DFT results

trigonal YHf15Ti16Al16 in P-3m1 | r²SCAN | magnetization M 0.00 Bohr magnetons per atom
LaAu2 in Imma | PBEsol | ρ_calc 12.84 g/cc | signed distance to the hull of all other phases (positive above) -44 meV/atom | density of states at the Fermi energy 0.80 per eV per atom
tetragonal TiNb4C4 in I4/m | r²SCAN | ρ_calc 7.03 g/cc | signed distance to the hull of all other phases (positive above) 18 meV/atom | atomisation energy per atom 7.50 eV atom⁻¹ | density of states at the Fermi energy 0.42 per eV per atom
tetragonal CuGaSnSe4 in I-4 | the study of doping limits (r2SCAN, against HSE06's band edges) | p-type doping limit above the VBM 0.27 eV | upper limit of the Fermi level under n-type doping, measured down from the CBM 0.374 eV
Pd2TlPb3 in Fmm2, (001) surface | RPA, on RPBE's structures | OH adsorption energy (RPA) 0.45 eV | E_ads(O) from the RPA 1.16 eV | atomic oxygen adsorption energy minus OH adsorption energy within the random-phase approximation (RPA) 0.72 eV
Ag2HgGeTeSe3 in Cm | r2SCAN+rVV10 | ρ_calc 6.51 g/cc | signed distance to the hull of all other phases (positive above) 31 meV/atom | atomisation energy per atom 2.89 eV atom⁻¹
hexagonal Li3Pd3Be2 in P-62m | r²SCAN | ρ_calc 5.95 g/cc | signed distance to the hull of all other phases (positive above) -8 meV/atom | atomisation energy per atom 3.53 eV atom⁻¹ | density of states at the Fermi energy 0.23 per eV per atom
monoclinic Fe13Ge2(0 1 0) in C2/m | r²SCAN | work function 4.67 eV
rhombohedral Au3Tl3P2 in R-3m | r2SCAN+rVV10 | bulk elastic modulus 39 GPa
hexagonal Ta2Mn3Ru(21-30) in P63/mmc | r²SCAN | surface energy 2.64 J/m²
Sc2CuAu in P4/mmm | r2SCAN+rVV10 | E_form -0.56 eV atom⁻¹
LaAsO3 in P21/m, (11-1) surface | r2SCAN+rVV10 | semilocal EA 2.49 eV | semilocal IP 5.63 eV
AlSiTe in R-3m, neutral Te vacancy, Te-rich | r²SCAN | defect formation enthalpy ΔH_f 2.89 eV
kesterite-type Cu2ZnSnSe4(1 2 3) | r2SCAN+rVV10 | surface energy 0.61 J/m²
monoclinic Hg2Sb3Cl in C2/c | DD-r2SCANH with spin-orbit coupling | smallest vertical gap relative to the band gap E_g, both from DD-r2SCANH 0.30 eV
orthorhombic Ag3AsS4 in Pmn21, neutral V_Ag, at the Ag-rich extreme | r2SCAN+rVV10 | defect formation enthalpy ΔH_f 0.80 eV
orthorhombic Zr3ZnN(1 3 0) in Cmcm | r2SCAN+rVV10 | work function 3.80 eV
rhombohedral ScW(PO4)3 in R-3 | r²SCAN | V/N 14.2 A^3/atom
rhombohedral PrMg2Ni9(01-18) in R-3m | r²SCAN | surface energy 1.84 J/m²
tetragonal SrAg8Ga4 in I4/mmm | r2SCAN+rVV10 | magnetization M 0.00 Bohr magnetons per atom
BaAl2Te4 in P4/nbm | r²SCAN | E_form -1.08 eV atom⁻¹
triclinic Pb7BeGa16Te16Se16 in P1 | HSEsol | magnetization M 0.00 Bohr magnetons per atom
protoenstatite (MgSiO3), Ge_i | the study of a defect (r2SCAN, against HSE06's band edges) | ΔE_f of the defect at midgap under optimal growth conditions for its formation 4.26 eV | midgap interstitial formation energy E_form relative to the elemental phase 4.26 eV
monoclinic GeP | r²SCAN | magnetization M 0.00 Bohr magnetons per atom